According to ωB97M-V//ωB97X-D3(BJ), the gas-phase dissociation TaCl4(dmae)⁺ → TaCl3(dmae)⁺ + Cl (dmae: 2-dimethylaminoethoxo) (remark: not checked against measurements) has a dissociation energy at 0 K of 0.63 eV.
At the optB88-vdW//rev-vdW-DF2 level, the reaction Ru(Cp)* → Ru(cyclo[CCHCHCHCH])* + H* on Ru/Si-terminated CsCl-type RuSi(110) (remark: this method puts whole depositions too far uphill) shows a reaction energy (each species adsorbed separately) of 0.79 eV.